Compound, Space group, Theory, Remark, "Calculated excess of the least direct gap over the band gap by G0W0, before the exciton [eV]"
orthorhombic CsYCdSe3, No. 63, G0W0@r2SCAN, -, 0.00
hexagonal CsDySeS, No. 186, G0W0@r2SCAN, 4f levels left out, 0.71